LDA run on SeS2 (P1, no. 1), In_{Se} center (site 1 of 2), 1/12 substitution (remark: doubtful) finished: net spin magnetisation per cell = 0.489 μ_B, largest local spin magnetic moment μ_spin = 0.049 μ_B